Simulation summary

Calculations on AlGaBAs3 in P3m1 (+2% isotropic strain within the (11-20) plane) with GGA-PBEsol yield a lattice strain perpendicular to the (11-20) planes of -1.054 %.